Computed values

## p(2×2)-O/Ir(111) (0.25 ML, fcc hollow), I atom (bonded to 3 Ir of the surface) of reacted HfI4 (split into HfI3 (on Ir and O) and I (on Ir)), adsorbed at a surface density of 0.98 × 10¹⁴ per cm²
r²SCAN ΔSCF on r²SCAN+rVV10 geometries results
remark: not checked against measurements; other products may be lower
core-level I 3d5/2 binding-energy shift (relative to I bonded to Hf in gaseous HfI4, after adding the adsorbate-free surface's work function): -0.84 eV
initial-state part of the I 3d5/2 shift (relative to I bonded to Hf in gaseous HfI4, after adding the adsorbate-free surface's work function): 2.10 eV
final-state (screening) part of the I 3d5/2 shift (relative to I bonded to Hf in gaseous HfI4, after adding the adsorbate-free surface's work function): -2.94 eV